r2SCAN run on ordered Na2.5Li0.5Sb (P4/mmm) (remark: doubtful: the cell and its end members may not have kept one structure) finished: mixing enthalpy with respect to Fm-3m Li3Sb and Fm-3m Na3Sb = 56.31 meV atom⁻¹